Simulation summary

Formula  Symmetry  Theory  Remark  Formation enthalpy [eV atom⁻¹]
Cu<sub>6</sub>P<sub>3</sub>As  R-3m  PET-OMat-S (machine-learned potential)  -  0.11
SnHfPb<sub>2</sub>O<sub>6</sub>  I4mm  GGA-PBE  doubtful: it includes the strain energy of another functional's geometry  -1.95
TiScN<sub>2</sub>  P-3m1  GGA-PBEsol  -  -2.03
In2Ga3AlN6  P3m1  PET-MAD-S 1.6 (machine-learned potential)  -  -0.57